r2SCAN meta-GGA gives Sn_i^{0} in α-Sn (periodic cell with 32 atoms) a largest host-atom relaxation distance of 1.793 angstrom.

GGA-PBEsol gives the (010) face of D011 NiAl3 (11.1 Å thick film) an electron work function of 3.88 eV.

SevenNet-0 (machine-learned potential) gives CaPbTi2O5S in Amm2 an E_form of -2.51 eV/atom.

GGA-PBEsol gives the (010) face of cadmium mercury zinc telluride (CdHg2Zn2Te5) in Imm2, #44 (6.7 Å thick film) a γ_surf of 0.26 J/m2.

Experiment gives Ta2O5 (β) a formation enthalpy of -489 kcal/mol (powder, 298.15 K, combustion bomb calorimetry). r2SCAN meta-GGA gives B-Ta2O5 (remark: doubtful: it includes the strain energy of another functional's geometry) an E_form of -3.09 eV/atom.

WC predicts that beta1-NiZn in P4/mmm, #123 has an electronic density of states near the Fermi level (within about 0.2 eV) of 0.301 states/eV per atom and a Fermi-surface average of vF of 7.075 10⁵ m/s.

PBE+D3(BJ) gives a sheet of HfTaSe4 in P2/m (2 layers) (remark: doubtful) an electronic density of states near the Fermi level (within about 0.2 eV) of 0.386 states/eV per atom.

GGA-PBEsol gives the (001) surface of HfP in Fm-3m (15.7 Å film) an electronic density of states near the Fermi level (within about 0.2 eV) of 0.399 states/eV per atom.

DFT-LDA predicts that V_Co^{0} (next to 3 Co, 6 Ge and 2 Ni) in nickel cobalt germanide (NiCo2Ge2) in P3m1, #156 (periodic cell with 30 atoms) has an average outward movement of the atoms coordinating the defect site of -0.008 angstrom and a largest host-atom relaxation distance of 0.074 angstrom.

GGA-PBE predicts that PbTiO3 in Pm has an a of 3.842 angstrom, a unit cell dimension b of 3.842 angstrom and a c-axis length of 4.761 angstrom.

PET-OMat-S (machine-learned potential) predicts that the (100) face of strontium calcium bismuth oxide (Sr2Ca2Bi2O) in Imm2, #44 (7.2 Å thick film) has a γ_surf of 0.62 J/m2.

r2SCAN meta-GGA predicts that V_Ba^{0} in barium aluminum tantalum oxide (Ba2AlTaO6) in P4/mmm, #123 (40-atom supercell, elemental reference states) has a defect formation enthalpy ΔHf of 8.93 eV.